{"formula": "ordered Ge0.4Si0.6 (001)", "sg": "C2/m, #12", "case": "hydrogen-terminated film, 10.6 Å thick", "xc": "DFT-LDA", "electron affinity χ [eV]": 3.53}
{"formula": "cubic germanium telluride (100)", "sg": "Fm-3m, #225", "case": "12.0 Å thick film", "xc": "DFT (PBEsol)", "electron affinity χ [eV]": 3.78, "experiment": "GeTe (R3m): electron affinity 4.2 eV (2e+20 carriers per cm³, from Al-Al2O3-GeTe junction, tunnelling)"}
{"formula": "beta-platinum(II) iodide (001)", "sg": "P21/c, #14", "case": "13.4 Å thick film", "xc": "HSE06@PBE", "electron affinity χ [eV]": 5.16}
{"formula": "rutile HfO2", "sg": "P42/mnm", "case": "(001) surface, 6.4 Å film", "xc": "WC", "electron affinity χ [eV]": 2.22, "experiment": "HfO2 (phase not stated): electron affinity 2.5 eV"}
{"formula": "ordered In0.4Ga0.6As (11-20)", "sg": "R3m, #160", "case": "4.1 Å thick film", "xc": "r2SCAN+D3(BJ)", "electron affinity χ [eV]": 3.60}
{"formula": "α-cristobalite-like CO2", "sg": "P41212", "case": "(001) surface, 4.2 Å film", "xc": "BLYP", "electron affinity χ [eV]": 3.76}
{"formula": "SnO2", "sg": "P3121", "case": "(0001) surface, 8.3 Å film", "xc": "DFT (PBEsol)", "electron affinity χ [eV]": 5.62, "experiment": "SnO2 (P42/mnm): electron affinity 4.8 eV"}
{"formula": "Pb5SSe2Te2", "sg": "R3m", "case": "(010) surface, 8.8 Å film", "xc": "DFT (PBEsol)", "electron affinity χ [eV]": 3.78}